Calculated properties

Formula; Space group; System; Functional; Remark; Result
LaCuAlSi2; I4mm; on the lattice of LaPtAlSi2; r2SCAN+D3(BJ)-ATM; -; mean density of states in a window of roughly ±0.2 eV centred on E_F 0.229 states/eV per atom
monoclinic SrPbTi₂SnO₈; Cm; -; r²SCAN; doubtful; average electron effective mass 4.08 m_0
tetragonal La₃AuGa₂; P4/mmm; -; GGA-PBEsol; -; "elastic tensor component C33 72.02 GPa; elastic tensor component C44 29.29 GPa; Hill-averaged Poisson ratio 0.346; longitudinal wave speed c_L in a polycrystal 3.329 km s⁻¹; transverse wave speed c_T in a polycrystalline solid 1.617 km s⁻¹; Debye temperature Θ_D from the average sound velocity 183.8 K"
trigonal YScInN₃; P3m1; (101̄0) in-plane biaxial strain of -2.25%; r²SCAN; -; "strain energy per atom 17.14 meV per atom; mean biaxial stress (tension positive) -9.551 GPa"